Simulation summary

compound & system & method & formation energy [eV] \\
\hline
tetragonal perovskite barium titanate & neutral Ti vacancy, 30-atom cell, from the pure elements & PBEsol & 14.76 \\